{"compound": "RbKAuP", "space_group": "P21/m, No. 11", "method": "r2SCAN meta-GGA", "conduction-band effective mass [m_e]": 0.33}
{"compound": "C6H18Cr2N12", "space_group": "R-3, No. 148", "method": "rVV10", "remark": "doubtful: two programs disagree under rVV10", "reciprocal of the direction-averaged inverse hole effective mass [m_e]": 7.219}
{"compound": "SnPt2SSe5", "space_group": "P3m1, No. 156", "method": "r²SCAN-L", "remark": "doubtful: it includes the strain energy of another functional's geometry", "heat of formation [eV/atom]": -0.39}
{"compound": "W2VSnS8", "space_group": "Imm2", "method": "HSE12s", "theoretical band gap [eV]": 0.00}